r²SCAN gives CaLaMnTaO6 (space group No. 7) a density of 6.64 g/cm³ and a cohesive energy of 6.60 eV/atom.
HSE gives ZnAl2Te4 (space group I-4) a calculated least direct gap of 2.53 eV and a calculated band gap with spin-orbit coupling of 2.23 eV.
r²SCAN+rVV10 predicts that the (100) surface of SrAu2Sb2 (space group P21/m) (remark: perhaps lowered by a distortion) has a surface energy of 0.64 J/m2.
r²SCAN gives Si2BP (space group No. 160) a magnetic moment of 0.00 μB/atom.
r²SCAN predicts that Y3Sc2Ge3 (space group No. 193) has a calculated band gap of 0.00 eV.
r²SCAN gives dipotassium ditelluride (K2Te2) (space group No. 194) a bulk modulus of 13 GPa.
r²SCAN+rVV10 predicts that AgI2 (space group No. 12) has a density of 5.95 g/cm³, a cohesive energy of 2.18 eV/atom and a states at Fermi level of 0.55 per eV per atom.
r²SCAN predicts that AgGaSnSe4 (space group I-4) has a magnetic moment of 0.00 μB/atom.